Si2CSn (Cm)
functional: DFT (PBE)
DOS near EF (about ±0.4 eV): 0.229 states/eV per atom

vacancy-ordered double perovskite Cl6Rb2W (Fm-3m), neutral W self-interstitial (W(i)), calculated in a cell of 36 atoms
functional: vdW-DF-cx
remark: doubtful: the average over energy may be far from the value at the Fermi level itself, and can even change the other way
DOS near EF (about ±0.4 eV): 0.717 states/eV per atom

Ru2Cl3Br3 (Amm2, no. 38), neutral Ru antisite on the Cl site (site 1 of 2), 32 atoms per supercell
functional: DFT-LDA
DOS near EF (about ±0.4 eV): 0.720 states/eV per atom

CGe3 (R3m), neutral C-on-Ge antisite (C(Ge)) (next to 3 C), calculated in a cell of 28 atoms
functional: DFT (PBE)
DOS near EF (about ±0.4 eV): 0.206 states/eV per atom

Mo2Ta3W (Amm2)
functional: DFT (PBEsol)
DOS near EF (about ±0.4 eV): 0.673 states/eV per atom
Hill shear modulus: 88.41 GPa
modulus of elasticity (Hill average): 237.1 GPa
Hill-averaged Poisson ratio: 0.341

AgBiK2Sb2 (P-4m2)
functional: DFT (PBE)
DOS near EF (about ±0.4 eV): 0.170 states/eV per atom

GeSi3TaTi3 (Pmm2), vanadium-for-Ti substitution (site 1 of 3), 1/12 substitution
functional: r2SCAN+SOC
DOS near EF (about ±0.4 eV): 0.530 states/eV per atom

Ag5CuSn2 (Pmm2)
functional: DFT (PBE)
DOS near EF (about ±0.4 eV): 0.275 states/eV per atom

LaPd2Sb2 (P4/nmm), neutral O interstitial (O(i)), calculated in a cell of 30 atoms
functional: r2SCAN+rVV10
DOS near EF (about ±0.4 eV): 0.401 states/eV per atom

FeMn (Pm-3m), Ni-for-Mn substitution (Ni(Mn)), 25% Ni doping
functional: DFT (PBEsol)
DOS near EF (about ±0.4 eV): 1.528 states/eV per atom
electron spin polarization in an energy window around EF: 20.82 %
total magnetization of the cell: 12.94 μB
highest spin magnetic moment among all atomic sites: 1.994 μB

Mo2S7Ta2Te (Cm)
functional: PBE+D3(BJ)
remark: doubtful
DOS near EF (about ±0.4 eV): 0.422 states/eV per atom

Hf2SSe2Te, Nb-for-Hf substitution (Nb(Hf)) (next to 2 S, 2 Se and 2 Te) in a sheet, 25% Nb doping
functional: DFT (r2SCAN)
DOS near EF (about ±0.4 eV): 0.346 states/eV per atom